DFT results

a single Ru adatom on W(110) with Pd in a quarter of its top layer | r2SCAN+rVV10 (remark: a lower site may have been missed; the added element's arrangement is assumed) | distance to the closest W atom at the energetically most favorable site: 2.39 Å | perpendicular height over the clean surface's highest atom, in the most favorable site: 1.70 Å | Bader charge at the most stable site: -0.57 e | Hirshfeld spin moment (absolute value) of the adsorbed atom at its global-minimum adsorption site: 0.00 μ_B